Calculated properties

Formula	Space group	Theory	Result
orthorhombic La3VO6	Cmc2_1	r2SCAN+U	phonon cutoff frequency 645 cm^-1; maximum ωLO(Γ) 641 cm^-1; mean phonon frequency 280 cm^-1; TD derived from the average phonon frequency 536 K; largest frequency gap in the phonon band structure 17 cm^-1; ZPE 52.0 meV atom⁻¹
trigonal Ba3CaIr2O9	P-3m1	r2SCAN	magnetic moment per atom 0.00 μ_B/atom